Simulation summary

TiW₂Al₆ [C222, orthorhombic], under 6 GPa pressure by vdW-DF => mean density of states in a window of roughly ±0.2 eV centred on E_F 0.782 states/eV per atom